[r2SCAN meta-GGA] AlAs (F-43m) with 6.25% of the As atoms replaced by C (1.4×10²¹ cm⁻³), periodic charge-neutral doping, pristine r2SCAN lattice constants (remark: the same calculation in HSE06 missed its lab check): rigid-band optical mass change on switching on spin-orbit coupling (undoped host at the same hole concentration) = 22 %
[r2SCAN meta-GGA] Si (Fd-3m) with Zn on 3.12% of the Si sites (1.5×10²¹ cm⁻³), periodic array of neutral dopants, at the undoped r2SCAN lattice (remark: the same calculation in HSE06 missed its lab check): rigid-band optical mass change on switching on spin-orbit coupling (undoped host at the same hole concentration) = 1 %
[r2SCAN on r2SCAN+rVV10 geometries] 2H-MoSe2 (P63/mmc) doped on the Se site to Sb/(Sb + Se) = 6.25% (2.0×10²¹ cm⁻³), bulk layered structure, superlattice of neutral dopant atoms, dopant-free r2SCAN+rVV10 cell parameters (remark: the same calculation in HSE06 missed its lab check): rigid-band optical mass change on switching on spin-orbit coupling (undoped host at the same hole concentration) = 5 %